Crystal  Space group  System  Functional  Remark  Result
rhombohedral sodium lutetium sulfide (NaLuS₂)  R3̄m  Lu-site Mg (Mg_{Lu})  DFT-HSE06  -  (1+/1−) defect level above the top of the valence band 0.42 eV; (1+/1−) defect level below the bottom of the conduction band 2.85 eV
bulk Janus 3R-molybdenum sulfide selenide  -  Se vacancy (V_{Se}), in the growth that favours it most  r2SCAN+rVV10 with HSE06 band edges  -  formation energy at the VBM for charge state 0 1.53 eV; formation energy at the VBM for charge state -1 2.29 eV; formation energy at the VBM for charge state -2 3.52 eV; formation energy at the VBM for charge state -3 5.41 eV
triclinic Ag₁₀O₁₃Si₄  P1̄  H in an interstitial position (Hᵢ), in equilibrium with the phases into which the crystal would decompose  r2SCAN with HSE06 band edges  -  formation energy (EF = Eg/2) 0.69 eV
monoclinic strontium bismuth oxide SrBi₂O₄  C2/m  O-site Cl (Cl_{O}), site 4i at 0.21 0 0.85  r2SCAN+rVV10 with HSE06 band edges  further charges may be stable  emission linewidth at 300 K for hole capture by the -1 charge state 0.52 eV
tetragonal Mg₂S₄SeZn₃  I4̄m2  H in an interstitial position (Hᵢ)  DFT-HSE06  -  (1+/1−) defect level above the top of the valence band 2.14 eV; (1+/1−) defect level below the bottom of the conduction band 1.39 eV
BiScTe3  R3m  -  r2SCAN+rVV10 with HSE06 band edges  -  p-type limit of EF − EV -0.27 eV; n-type Fermi-level limit below the conduction band edge 0.73 eV
fischesserite (Ag₃AuSe₂)  -  Se-site Br (Br_{Se})  DD-RSH-CAM  -  (1+/0) defect level above the top of the valence band 0.94 eV; (1+/0) defect level below the bottom of the conduction band 0.00 eV
aluminum nitride (AlN)  -  Ca–Li complex (Ca_{Al}–Li_{Al})  DFT-HSE06  -  total magnetic moment in charge state 0 1 Bohr magnetons; total magnetic moment in charge state -2 1 Bohr magnetons; total magnetic moment in charge state -3 0 Bohr magnetons
CuCdAlTe3  Cm  Cu vacancy, in the growth that favours it most  r2SCAN+rVV10 with HSE06 band edges  -  formation energy (EF = Eg/2) -0.18 eV
monoclinic GeMnNa₂O₄  Pc  (011) surface plane, outermost layer half a layer of Na, subsurface O and, on the other side, outermost layer half a layer of Na, subsurface Na and O  r2SCAN+U  -  average surface energy 0.78 J/m2; ESS − EV (filled surface states) 0.31 eV; half the trace of the mean surface stress tensor (tensile positive) 0.2 N/m
GaGeO3  P-31m  (10-10) surface, ending in GaO2 over Ge2O2, from the bulk band edges  DFT-r2SCAN  -  electron affinity 4.0 eV
cubic protactinium rhodium antimonide Pa₃Rh₃Sb₄  I4̄3d  Sb vacancy (V_{Sb}), in the growth that favours it most  r2SCAN with HSE06 band edges  -  formation energy (EF = Eg/2) 2.38 eV
monoclinic actinium bismuth sulfide AcBi₃S₆  P2₁/m  Ac vacancy (V_{Ac}), in the growth that favours it most  r2SCAN+rVV10 with HSE06 band edges  further charges may be stable  formation energy (EF = Eg/2) 1.60 eV
orthorhombic AgAsO₄Sr  Cmcm  O-site N (N_{O}), site 8f at 0 0.25 0.56, in equilibrium with the phases into which the crystal would decompose  r2SCAN with HSE06 band edges  -  formation energy (EF = Eg/2) 4.35 eV
monoclinic lithium gallium tungsten oxide LiGaW₂O₈  P2/c  O-site N (N_{O}), site 4g at 0.39 0.12 0.91  r2SCAN with HSE06 band edges  further charges may be stable  zero-phonon transition energy for electron capture by the q = 0 defect 2.67 eV; dFC (electron capture, initial charge state 0) 1.20 eV; average phonon energy for electron capture in charge state 0 59 meV; S (Huang–Rhys, lower bound) for e⁻ capture at q = 0 20.4; classical barrier for electron capture by multiphonon emission at a center of charge 0 0.45 eV; vertical emission energy for radiative electron capture by the 0 state 1.47 eV
triclinic copper metavanadate (CuV₂O₆)  P1̄  (011) surface plane, outermost layer O, subsurface V, from the bulk band edges  DFT-r2SCAN  -  valence band maximum below the vacuum level 8.6 eV
Ca3IrO6  P21/c  (10-1) surface, ending in O over O  DFT-r2SCAN  -  Ir magnetic moment (topmost sites, within atomic spheres) 0.99 Bohr magnetons
PdGa  P213  (100) surface, ending in PdGa over PdGa  DFT-r2SCAN  -  surface energy per unit area 1.2 J/m2
Sr3MgPtO6  R-3c  -  r2SCAN with HSE06 band edges  only lower bounds  p-type limit of EF − EV -0.27 eV; n-type Fermi-level limit below the conduction band edge 1.86 eV
monoclinic Cr₃La₂MoO₁₂Sr₂  C2/m  (001) surface plane, outermost layer half a layer of Cr, subsurface O, from the bulk band edges  DFT-HSE06  -  valence band maximum below the vacuum level 3.4 eV
wurtzite aluminum antimonide  -  (213̄0) surface plane, outermost layer AlSb, subsurface AlSb  r2SCAN+rVV10  -  surface energy per unit area 0.7 J/m2
trigonal magnesium zinc manganese fluoride MgZnMnF₆  P3̄1c  (101̄1) surface plane, outermost layer F, subsurface F and Zn, from the bulk band edges  DFT-HSE06  -  valence band maximum below the vacuum level 7.4 eV
Zn4Se3S  P-43m  interstitial S, in the growth that favours it most  r2SCAN with HSE06 band edges  -  formation energy (EF = Eg/2) 2.42 eV
baddeleyite-type hafnium oxide  -  Hf vacancy (V_{Hf})  DFT-HSE06  v_Hf(+1) can rearrange into a lower defect; the host may rearrange around v_Hf(+1); a lower state of v_Hf(+1) may be missing; shallow levels aren't counted  highest stable q 1 e
tetragonal barium yttrium iron oxide Ba₂YFe₃O₈  P4/mmm  (103) surface plane, outermost layer half a layer of O, subsurface O and O, from the bulk band edges  DFT-HSE06  -  valence band maximum below the vacuum level 5.3 eV
tetragonal barium strontium titanium oxide Ba₇SrTi₈O₂₄  I4mm  (100) surface plane, outermost layer half a layer of Ti₈O₁₆, subsurface Ba₇SrO₈  DFT-r2SCAN  -  computed Eg,surf 1.94 eV
tetragonal GeP₄SiZn₂  I4̄  (001) surface plane, outermost layer half a layer of ZnGe, subsurface 2 P, from the bulk band edges  DFT-HSE06  -  electron affinity 3.0 eV
cubic ruthenium hafnium silicide Ru₂HfSi  Fm3̄m  Si-site P (P_{Si}), in the growth that favours it most  r2SCAN with HSE06 band edges  -  formation energy at the VBM for charge state +1 1.30 eV; formation energy at the VBM for charge state 0 2.13 eV
HfTi3O8  P-1  (10-2) surface, ending in HfTiO6 over 2 Ti  DFT-r2SCAN  -  surface energy per unit area 1.2 J/m2
GeₓSn₁₋ₓS (x = 0.625)  Pnma  random-alloy phase  r2SCAN+rVV10  -  heat of mixing 6.3 meV/atom; mixing enthalpy interaction parameter 0.054 eV per shared site; density ρ 4.50 g/cc; volume expansion relative to Vegard's rule 0.6 %
monoclinic yttrium cobalt oxide YCo₃O₆  C2/m  Co-on-Y antisite defect (Co_{Y})  DFT-HSE06  further charges may be stable  (0/1−) defect level above the top of the valence band 0.47 eV; (0/1−) defect level below the bottom of the conduction band 3.70 eV; (1−/2−) defect level above the top of the valence band 4.03 eV; (1−/2−) defect level below the bottom of the conduction band 0.14 eV
GaAl3N4  P-43m  Si on Ga's site  DFT-HSE06  -  (1+/0) defect level above the top of the valence band 4.53 eV; (1+/0) defect level below the bottom of the conduction band 0.10 eV